PBEsol predicts that LaY2InN (P4/mmm) has a density of states within about 0.4 eV of the Fermi level of 0.442 states/eV per atom, a shear modulus (Hill average) of 57.63 GPa, a Young's modulus (Hill average) of 141.2 GPa, a highest zone-centre vibration of the computed cell of 378.8 cm⁻¹, a Poisson's ratio (Hill average) of 0.225 and a longitudinal speed of sound in a polycrystal of 5.041 km/s.

r2SCAN predicts that Ti2Ta3VC4 (C2) has a density of states within about 0.4 eV of the Fermi level of 0.437 states/eV per atom, a highest zone-centre vibration of the computed cell of 758.9 cm⁻¹ and an energy of mixing from TiTa2C2 and TiV2C2 in the Immm structure of 15.91 meV/atom.

HSE06 predicts that Sn3PbGe8 (Cm) has a density of states within about 0.4 eV of the Fermi level of 0.061 states/eV per atom and an energy of mixing from SnGe2 and PbGe2 in the Imma structure of 7.580 meV/atom.

SG4 predicts that Y6Zn3Al2Ga (Immm) has a density of states within about 0.4 eV of the Fermi level of 0.627 states/eV per atom and an energy of mixing from Y2ZnAl and Y2ZnGa in the Fm-3m structure of -1.099 meV/atom.